Simulation summary

PBEsol gives Hf substituting for Y in YCuZnP2 (space group P3m1) (1 in 6) an energy of substitution of 1.6 eV.
PBE predicts that a (110) slab of zircon-type ZrSiO₄ (9.4 Å thick layer) (remark: doubtful: it includes the strain energy of another functional's geometry) has an E_surf of 1.1 J/m2.
PBE+D3(BJ) gives the (100) surface of CsKH2F4 (space group I422) (11.9 Å film) (remark: doubtful: it includes the strain energy of another functional's geometry) an E_surf of 0.2 J/m2.
PET-OMAD-S (machine-learned potential) gives a (110) slab of Al₃Ag (space group P2/c, #13) (14.3 Å thick layer) an E_surf of 1.0 J/m2.
PBEsol gives iridium-site cobalt in Bi₂AgIrLu₂ (space group R3m, #160) (1 of 4 replaced) an electronic density of states near the Fermi level (within about 0.4 eV) of 0.170 states/eV per atom.
PBE gives a (010) slab of BiSeCl (space group Pnma, #62) (4.2 Å thick layer) a valence band maximum below the vacuum level of 5.8 eV.
r²SCAN predicts that a sheet of MoAsF (space group R3m) (1 layer) (remark: doubtful) has a valence band maximum below the vacuum level of 6.0 eV.
revPBE gives a two-dimensional crystal of SnVS₃Se (space group P2₁/m, #11) (2 ML) a computed energy band gap of 0.0 eV.
PBEsol+D3(BJ) predicts that BiSbTe₃ (space group R3m, #160) (remark: doubtful: the gap is so narrow that the bands may be crossed or inverted) has a computed energy band gap of 0.1 eV.
rev-vdW-DF2 predicts that ordered GeS₀.₅Se₀.₅ (space group Pmc2₁, #26) has a unit-cell edge length a of 3.791 Å, a b of 8.637 Å, a lattice parameter c of 10.87 Å, a density of 4.782 g/cm³, a mean distance to the closest neighbouring atom of 2.504 Å and an average interlayer spacing of 5.436 Å.
HSE06@PBE gives a (110) surface slab of KCl (approx. thickness 9 Å, Cs instead of the outermost K) a computed energy band gap of 5.1 eV.
r²SCAN gives InGaBAlP4 (space group Pm) a volume of 19 Å3/atom.